Calculated properties

compound & system & method & remark & reaction energy (each species adsorbed separately) [eV] \\
\hline
elementary step Ru(CH$_2$C(CH)CH$_2$)(ads) → Ru(ads) + CH$_2$C(CH)CH$_2$(ads) on the Ru(0001) surface & - & optB88-vdW//rev-vdW-DF2 & this method puts whole depositions too far uphill & 0.32 \\
surface reaction H$_2$O(ads) → OH(ads) + H(ads) on Cp-covered Mo(110) (2.3 Cp nm⁻²) & 1.75 nm² surface supercell & optB88-vdW//rev-vdW-DF2 & not checked against measurements & -1.40 \\